DFT results

When Ge on Al's site next to La on Al's site in α-Al2O3 (space group R-3c) (charge +2, spin 1/2, about C1 symmetry, nucleus: O with 4 Al at 1.88 to 2.24 Å and 1 O at 2.09 Å, with the most spin) is calculated with hybrid DFT (HSE06), the isotropic ¹⁷O hyperfine coupling a is -58.5 MHz, the axial ¹⁷O hyperfine coupling b (A∥ = a + 2b) is -88.4 MHz, the quadrupole coupling eQVzz/h of ¹⁷O is -8.79 MHz, the field-gradient asymmetry η is 0.37, the net spin on the atom (in its Voronoi cell) is 0.537 electrons and the net s spin on the atom (in its PAW sphere) is 0.011 electrons.
When a defect pair of a C atom occupying an O lattice site and a Mg atom occupying a Zr lattice site in m-zirconium(IV) oxide (charge +1, spin 1/2, on the O site with 3 Zr at a mean 2.09 Å, about C1 symmetry, nucleus: O with 4 Zr at 2.14 to 2.33 Å, 2.62 Å from the atom with the most spin) is calculated with hybrid DFT (HSE06) (remark: this charge is never the stable one), the isotropic ¹⁷O hyperfine coupling a is -9.05 MHz, the axial ¹⁷O hyperfine coupling b (A∥ = a + 2b) is -1.95 MHz, the quadrupole coupling eQVzz/h of ¹⁷O is -0.96 MHz, the field-gradient asymmetry η is 0.63, the net spin on the atom (in its Voronoi cell) is 0.017 electrons and the net s spin on the atom (in its PAW sphere) is 0.001 electrons.
We ran PBEsol on HSE06 geometries on a defect pair of a Ba atom occupying a Hf lattice site and an interstitial H atom in monoclinic hafnium(IV) oxide (charge 0, spin 1/2, about C1 symmetry, nucleus: O with 3 Hf at 2.00 to 2.88 Å, 1 O at 2.04 Å and 1 Ba at 2.44 Å, 2.04 Å from the atom with the most spin) (remark: this charge is never the stable one) and found that its isotropic ¹⁷O hyperfine coupling a is -47.7 MHz, its axial ¹⁷O hyperfine coupling b (A∥ = a + 2b) is -64.4 MHz, its quadrupole coupling eQVzz/h of ¹⁷O is -5.51 MHz and its net spin on the atom (in its Voronoi cell) is 0.395 electrons.